P63/mmc NbSe2(0001) on Fd-3m Bi2Ir2O7(111) by r2SCAN+rVV10 => work of separation 0.86 J/m², shortest distance across 2.58 Å, contact potential 1.93 eV
CuAu(101) on MoC(10−11) (tungsten carbide structure) by r2SCAN+rVV10 => work of separation 2.95 J/m², work of adhesion (at most twice the metal's surface energy) 2.81 J/m², contact angle 0 degrees, spacing 2.20 Å
Ta3N5(001) with a NiAl(110) overlayer by r2SCAN+rVV10 (remark: this method failed a lab check: work of separation) => work of separation 1.75 J/m²
GaSb(110) with a tetragonal MoO2(100) overlayer by r2SCAN+rVV10 (remark: this method failed a lab check: work of separation) => work of separation 0.80 J/m²
I4/mmm Ba2ZrS4(001) on P42/mnm MgF2(110) by r2SCAN+rVV10 => work of separation 0.49 J/m², shortest distance across 2.54 Å, interface dipole -1.05 eV
Ag2BaGeS4(100) with a Ba3P14(011) overlayer by r2SCAN+rVV10 => work of separation 0.51 J/m², shortest distance across 2.53 Å, interface dipole -0.11 eV
Ru(0001) on WO2(100) (tugarinovite structure) by r2SCAN+rVV10 => work of separation 2.37 J/m², work of adhesion (at most twice the metal's surface energy) 2.37 J/m², contact angle 106 degrees, spacing 1.95 Å
BaO(100) with a CaGeN2(001) overlayer by r2SCAN+rVV10 => work of separation 1.68 J/m², shortest distance across 1.90 Å, interface dipole 2.22 eV